Simulation summary

crystal  space group  system  theory  remark  result
monoclinic O2Zr  P21/c, #14  point defect Fe(Zr), charge -1, spin 5/2, about C1 symmetry, nucleus: O with 1 Fe at 1.96 Å and 2 Zr at 2.03 to 2.14 Å, 1.96 Å from the atom with the most spin  HSE06  -  ¹⁷O hyperfine coupling (Axx + Ayy + Azz)/3 -14.1 MHz; b(¹⁷O) in A∥ = a + 2b -2.78 MHz; ¹⁷O nuclear quadrupole coupling e²Qq/h -1.51 MHz; EFG asymmetry parameter η 0.35; spin density integrated over the atom's Voronoi cell 0.141 electrons; integrated s spin density inside the atomic PAW sphere 0.009 electrons
extra H atom at an interstitial site near the amorphous HfO2/amorphous Al2O3 interface  -  4.5 Å into the amorphous HfO2 from interface 2, bonded to 1 O at charge +1, bonded to 2 Hf at charge -1  r2SCAN  one site in one model; not converged with the cell's size; the same calculation in HSE06 missed its lab check  trap energy ET − EV for the +1/-1 transition, with respect to the a-HfO2 valence band 2.58 eV
cerium-doped R3m InGaZnO4 with a dopant concentration of 3.1×10²¹ cm⁻³ (25% of the indium sites)  -  crystal with Ga and Zn in separate layers, periodic array of neutral dopants, at the undoped r2SCAN lattice, no spin-orbit coupling  HSE06 on r2SCAN geometries  not checked against measurements  theoretical mean energy of the majority-spin Ce f level in the gap (above the valence band edge) 3.07 eV; theoretical bottom of the majority-spin Ce f level in the gap (above the valence band edge) 3.04 eV; theoretical top of the majority-spin Ce f level in the gap (above the valence band edge) 3.08 eV; filling of the majority-spin Ce f level in the gap 100 %; share on Ce of the majority-spin Ce f level in the gap 99 %
the gas-phase reaction AlHCl2 → AlCl + HCl  -  -  transition-state theory on r2SCAN-D4//PBE0-D3(BJ) with Lindemann falloff  the same calculation in ωB97M-V missed its lab check on main-group rates  log10(k/s⁻¹) at 300 °C and 100 Pa N2 -12.8
gas-phase reaction InHBr2 → InHBr + Br  -  -  PBE0-D3(BJ)  -  reactant In-Br distance to the leaving group 2.452 Å; summed Wiberg-Mayer bond order to the departing ligand 0.99; compliance-based force constant of the bond that breaks 183 N/m; Bader charge of the leaving ligand in the reactant -0.52 e; electronic dissociation energy to unrelaxed fragments 351 kJ mol⁻¹
bare (0001) face of ruthenium  -  reaction Ru(tmm)(CO)3 → Ru(tmm)(CO)2* + CO* (Ru(tmm)(CO)3 = tricarbonyl(trimethylenemethane)ruthenium) at a full inhibitor layer of bis(dimethylamino)dimethylsilane (bound by SiMe2(NMe2)2 → SiC6H17N2* + ½ H2; 1.9 per nm²), 1.57 nm² cell  r2SCAN+rVV10  the inhibitors move aside, over an unknown barrier  q_Bader of the reacting C atom at the transition state 0.78 e
bare (111) face of copper  -  reaction RuCp2 → C10H9Ru* + H* (by C-H scission; RuCp2 = bis(cyclopentadienyl)ruthenium) at a full inhibitor layer of aniline (bound by aniline → C6H6N* + ½ H2; 5.4 per nm²), less one molecule per cell,, 1.48 nm² cell  r2SCAN+rVV10  not checked against measurements; a higher saddle may lie on the way  transition-state energy relative to the separated reactants 2.77 eV; activation energy from the adsorbed state 3.38 eV; TS energy on the inhibited surface relative to that on the uninhibited surface, each at its best site 2.55 eV
gas-phase reaction [ScH3]2 → 2 ScH3  -  -  a collision-limit estimate on PBE0-D3(BJ)  not checked against measurements  maximum possible log10 k∞ at 200 °C, k∞ in s⁻¹ -10.6; maximum possible log10 k∞ at 300 °C, k∞ in s⁻¹ -5.5; maximum possible log10 k∞ at 400 °C, k∞ in s⁻¹ -1.8